r2SCAN gives a Zn atom (bonded to 4 O; 2.77 Å from the defect) at interstitial H (charge -1; as H on metal; nearest metals Ga at 1.5 Å, Ga at 2.5 Å, Zn at 2.8 Å, Ga at 3.3 Å and Ga at 3.4 Å) in a-InGaZnO₄ (low density, 5.53 g/cc) (remark: such values missed their lab check; a learned potential made the glass; usually not the lowest form at this charge; includes a lasting rearrangement of the glass) a ⁶⁷Zn quadrupole coupling constant (C_Q) of -14.4 MHz and an EFG asymmetry parameter η of 0.29.